| Formula | Space group | Case | Functional | Remark | Result | measured |
|---|---|---|---|---|---|---|
| monoclinic Cr3Se4 | C2/m | (20-1) surface, ending in Se over Cr | r²SCAN | - | mean in-plane tensile surface stress 1.0 N/m | - |
| HoZn3 | Pnma | (100) surface, ending in Zn over Zn | r²SCAN | - | vacuum work function 3.70 eV | - |
| AgTaO(SeO3)2 | Cmcm | (310) surface, ending in OSe (out of O2Se) over 2 O, half a plane of Ag, Se, 2 O, O (out of O2Se) and Ta2O2, from the bulk band edges | r²SCAN+rVV10 | - | EA 2.94 eV | - |
| zinc metasilicate (ZnSiO3) | Ibam, #72 | (100) surface, outermost layer half a layer of Zn, subsurface 2 O, from the bulk band edges | HSE06 | - | valence band maximum below the vacuum level 7.74 eV | - |
| Ba2W3O10 | C2/m, #12 | (001) surface, outermost layer Ba, subsurface Ba and O, from the bulk band edges | r²SCAN+U | - | valence band maximum below the vacuum level 2.44 eV | - |
| RbTmP4O12 | P21/c | Rb vacancy | r²SCAN with HSE06 band edges | further charges may be stable; 4f levels left out | (0/-) thermodynamic transition level above the valence band edge 1.73 eV; (0/-) thermodynamic transition level below the conduction band edge 5.85 eV | - |
| SrAu2InAl | P4/nmm, #129 | (001) surface, outermost layer half a layer of Au, subsurface 2 In | r²SCAN | - | vacuum work function 4.49 eV | - |
| Sc4Sb3Te | Cmmm | neutral Sb vacancy, site 4e at 0.25 0.25 0, Sb-rich | r²SCAN+rVV10 | - | formation energy before relaxation 3.68 eV; total magnetic moment change ΔM 0.0 μB | - |
| β-silicon nitride | - | O–P defect pair (O(i)–P(Si)) | r²SCAN | - | binding energy of the complex for (P(Si)-O(i))^{+} from P(Si)^{+} + O(i)^{0} (positive means attraction) -0.13 eV; binding energy of the complex for (P(Si)-O(i))^{0} from P(Si)^{+} + O(i)^{-} (positive means attraction) 1.17 eV | - |
| Cd2ZnO3 | Imm2, #44 | (010) surface, outermost layer Cd, subsurface O, from the bulk band edges | HSE06 | - | EA 5.14 eV | - |
| Ca3AlP3 | Pnma | (100) surface, ending in P over Ca | r²SCAN | - | outward relaxation of surface P atoms relative to the slab center -0.05 Å | - |
| ScInTe3 | Cmc21 | Mg on In's site | r²SCAN+rVV10 with HSE06 band edges | - | (0/-) thermodynamic transition level above the valence band edge 0.03 eV; (0/-) thermodynamic transition level below the conduction band edge 1.13 eV | - |
| PtTiSe4 | P2/m | - | r²SCAN+rVV10 | - | heat of formation -0.80 eV/atom | - |
| rutile stannic oxide | - | (110) surface, outermost layer O, subsurface Sn2O2, from the bulk band edges | HSE06 | - | valence band maximum below the vacuum level 9.20 eV | SnO2 (P42/mnm): ionisation energy = 8.6 eV |
| HfZrO4 | Pc | Ta on Hf's site next to Y on Zr's site, an ordered alloy | PBE0 | some electrons of Ta_Hf–Y_Zr(-4) may be the host's own; some electrons of Ta_Hf(-3) may be the host's own | binding energy of the complex for (Ta(Hf)-Y(Zr))^{4-} from Ta(Hf)^{3-} + Y(Zr)^{-} (positive means attraction) -0.29 eV | - |
| yttrium oxytungstate (Y2WO6) | P2_12_12_1, #19 | N replacing O (N(O)), Wyckoff position 4a (0.18, 0.64, 0.82) | r²SCAN with HSE06 band edges | further charges may be stable | number of unpaired spins in charge state +3 2; number of unpaired spins in charge state +2 1; number of unpaired spins in charge state +1 0.00; number of unpaired spins in charge state 0 1; number of unpaired spins in charge state -1 0.00 | - |